DFT results

An O atom (bonded to 1 Ga and 3 Zn; 2.51 Å from the defect) at interstitial H (charge +1; as a hydroxyl; nearest metals Zn at 2.3 Å, Zn at 2.4 Å, Zn at 2.5 Å, Zn at 2.7 Å and Zn at 2.7 Å) in a-GaZnO (Ga:Zn = 1:5) was studied in r2SCAN meta-GGA (remark: such values missed their lab check; a learned potential made the glass; includes a lasting rearrangement of the glass), where its ¹⁷O quadrupolar coupling constant C_Q equals -2.47 MHz and its asymmetry parameter η of the electric field gradient tensor equals 0.74.
The reaction [C4H9O3P]H* + MoO2Cl2 → [C4H9O3P]MoOCl2(OH)* at a full inhibitor layer of butylphosphonic acid (bound by BuPO3H2 → PC4H10O3* + ½ H2; 5.9 per nm²) on Mo (110), bare (A = 1.54 nm², P = 10 Pa) was studied in transition-state theory on rev-vdW-DF2//r²SCAN+rVV10 (remark: not checked against measurements; a higher saddle may lie on the way; the adsorbed precursor is ionized, so this holds only at about one per cell; with estimated vibrations), where its log10 of the site-normalised net rate (s⁻¹) at 250 °C, parallel reactions not considered equals -25.2, its log10 of the site-normalised net rate (s⁻¹) at 400 °C, parallel reactions not considered equals -19.9 and its log10 of the site-normalised net rate (s⁻¹) at 550 °C, parallel reactions not considered equals -16.4.
Within ωB97M-V/SMD//B3LYP-D4 with no outer waters, the reaction of [Au(H₂O)₄]³⁺ with C₃H₄N₂ in water to yield [Au(C₃H₄N₂)(H₂O)₃]³⁺ and H₂O (ligand, in any protonation state: pyrazole) (remark: this method missed its lab check; the method's mean absolute error on like measurements is 8.1 log units) is found to have a log10 of the stability constant at 25 °C of 15.8 and a standard Gibbs free energy change for the reaction at 25 °C of -90.3 kJ/mol.
A Zn atom (bonded to 4 O; to 5 O without the defect; 1.74 Å from the defect) at an O vacancy (charge 0; the missing O was bonded to 1 In, 1 Ga and 1 Zn; nearest metals Ga at 1.5 Å, Zn at 1.7 Å, In at 2.1 Å, Ga at 2.8 Å and Ga at 3.3 Å) in amorphous InGaZnO₄ with a low mass density of 5.53 g cm⁻³ was studied in LAK on r²SCAN geometries (remark: such values missed their lab check; a learned potential made the glass), where its electric quadrupole interaction constant C_Q(⁶⁷Zn) equals 13.4 MHz.